DFT results

With r2SCAN, we obtain for tetragonal Ba2LiCu in P4/mmm a ρλ product along [001] of 23.18 10⁻¹⁶ Ω m².
Calculations on monoclinic ordered In0.75Al0.25Sb0.625As0.375 in Cm with r2SCAN (remark: doubtful: the gap is so narrow that the bands may be inverted) yield a harmonic average of the effective mass of holes over crystal directions of 0.071 m_0.